Simulation summary

compound & system & functional & remark & result \\
\hline
bare Si(001)-2×1 & reaction SiHCl3(g) → SiCl3* + H* (dissociative adsorption) at facing atoms of two dimer rows (bare Si and bare Si), slab area 2.36 nm² per cell & RPBE//r2SCAN+rVV10 & not checked against measurements; a bare dimer is flat rather than buckled in some state & reactant adsorption energy (negative if bound) 0.19 eV; energy change on forming the product from the separated reactants -1.05 eV \\
alpha-cristobalite SiO2 (101) surface, single silanol coverage 4.9 /nm² & reaction O-SiHMe2* + O3 → O-SiMe2(OOOH)* (oxidant's insertion; following O-H* + SiH2Me2 → O-SiHMe2* + H2; the grafted Si is bonded to one O of the surface), periodic surface cell, 1.63 nm² & HSE06-D3(BJ)//r2SCAN+rVV10 & not checked against measurements & adsorption energy before reaction (negative if bound) -0.26 eV; E_rxn (product vs. separated reactants) -3.86 eV; best-site reaction energy, separated reactants to product (best of the sites found) -4.05 eV \\
dimerized Ge(100)-(2×1) with one terminal Ge-F bond per dimer atom & etch step (*Ge)GeF3 + HCl(g) → *GeH + GeClF3(g) (HCl breaking the last Ge-Ge back bond; once the site has reacted with 2 F2), supercell cross-section 1.28 nm² & r2SCAN+rVV10 & not checked against measurements & reactant adsorption energy (negative if bound) -0.41 eV; ΔE_rxn (separated reactants → separated products, best site found) 0.30 eV \\